{"formula": "Hf2 O7 Sr3", "sg": "#36", "xc": "r2SCAN with spin-orbit coupling", "band gap with spin-orbit coupling in r2SCAN [eV]": 4.72}
{"formula": "Be1 Cd2 Hg1 Te4", "sg": "#115", "xc": "r2SCAN with spin-orbit coupling", "band gap with spin-orbit coupling in r2SCAN [eV]": 0.77}